{"formula": "Si-site N near the boundary between SiO2 and polar-face 4H-SiC", "case": "0.6 Å into the 4H-SiC from interface 2, the C face, (000-1), of 4H-SiC against SiO2, at a site bonded to 4 C", "xc": "r2SCAN", "remark": "one site in one model; includes a wider rearrangement of the stack; the same calculation in HSE06 missed its lab check", "E_t − E_v (+1/0), 4H-SiC [eV]": 1.47, "E_t − E_v (0/-1), 4H-SiC [eV]": 2.11}
{"formula": "silicon dangling bond bonded to three C with N substituted for the silicon atom, near the interface of Al2O3 on 4H-SiC(0001)", "case": "0.9 Å into the 4H-SiC from interface 1, the Si face, (0001), of 4H-SiC against Al2O3", "xc": "HISS", "remark": "one site in one model; one charge is only metastable; the same calculation in HSE06 missed its lab check", "E_t − E_v (+2/+1), 4H-SiC [eV]": -0.20, "E_t − E_v (-1/-2), 4H-SiC [eV]": 3.78}